Computed values

According to r2SCAN+D4, CdGe15F32 [P1] has an E_f of -2.21 eV/atom. At the r2SCAN+rVV10 level, MgNa2B4C4 [P2/c, no. 13] shows an E_f of -0.15 eV/atom. At the r2SCANh level, Sn5Ga19AuO40 [Cm, no. 8] shows a volumetric mass density of 6.07 g/cc. According to r2SCAN meta-GGA, Be2Mo [I4/mmm, no. 139] has a root-mean-square band velocity at E_F of 6.41 10⁵ m/s, an intraband plasma frequency for a-axis polarisation of 6.48 eV, a plasma frequency ω_p along b of 6.48 eV and a c-axis plasma frequency of 4.64 eV.